Simulation summary

According to DFT (PBEsol), tetragonal TiMoPt<sub>3</sub>Co<sub>3</sub> [P-4m2, No. 115] has a formation energy of -0.35 eV atom⁻¹. At the PBE+D3(BJ) level, hexagonal In<sub>2</sub>SeS [P-6m2, No. 187] shows a formation energy of -0.53 eV atom⁻¹. According to DFT (PBEsol), orthorhombic Sr<sub>2</sub>HfTiO<sub>6</sub> [Pmm2, No. 25] (remark: doubtful: it includes the strain energy of another functional's geometry) has a formation energy of -3.29 eV atom⁻¹. According to SevenNet-0+D3(BJ) (machine-learned potential), trigonal Ba<sub>3</sub>ZrHf<sub>2</sub>O<sub>9</sub> [P-3m1, No. 164] has a formation energy of -3.46 eV atom⁻¹. According to r2SCAN meta-GGA, In2NP [P3m1] (remark: doubtful: it includes the strain energy of another functional's geometry) has a formation energy of -0.05 eV atom⁻¹. According to r2SCAN meta-GGA, triclinic AlGa<sub>3</sub>As<sub>2</sub>Sb<sub>2</sub> [P1, No. 1] (P1 order with 46% unlike pairs) (remark: doubtful: it includes the strain energy of another functional's geometry) has a formation energy of -0.32 eV atom⁻¹. At the DFT-LDA level, monoclinic hafnium(IV) selenide [P2<sub>1</sub>/c, No. 14] shows a formation energy of -1.24 eV atom⁻¹. According to DFT (PBE), In2GaAlSe6 [R3] (remark: doubtful: it includes the strain energy of another functional's geometry) has a formation energy of -0.50 eV atom⁻¹. According to MACE-MPA-0 (machine-learned potential), rhombohedral GaAl<sub>3</sub>As<sub>4</sub> [R3m, No. 160] has a formation energy of -0.45 eV atom⁻¹. At the r2SCAN meta-GGA level, tetragonal Be<sub>3</sub>CdO<sub>4</sub> [I-42m, No. 121] shows a formation energy of -2.31 eV atom⁻¹. According to rev-vdW-DF2, trigonal Mo<sub>2</sub>STe<sub>3</sub> [P-3m1, No. 164] has a formation energy of -0.40 eV atom⁻¹. At the TPSS level, HfTi [C2] (remark: doubtful: it includes the strain energy of another functional's geometry) shows a formation energy of 0.03 eV atom⁻¹. At the rev-vdW-DF2 level, WMoSe2Te2 [P-6m2] shows a formation energy of -0.37 eV atom⁻¹. According to rev-vdW-DF2, hexagonal mercury(I) iodide [P6<sub>3</sub>mc, No. 186] has a formation energy of -0.20 eV atom⁻¹. When Hg2I2 (I4/mmm) is measured, the formation enthalpy is -120.9 kJ/mol (298 K). According to PET-MAD-S 1.6 (machine-learned potential), rhombohedral HfNb<sub>3</sub>N<sub>4</sub> [R-3m, No. 166] has a formation energy of -1.34 eV atom⁻¹. According to DFT (PBE), tetragonal lead scandium tantalum oxide [P4/mmm, No. 123] (remark: doubtful: it includes the strain energy of another functional's geometry) has a formation energy of -2.29 eV atom⁻¹.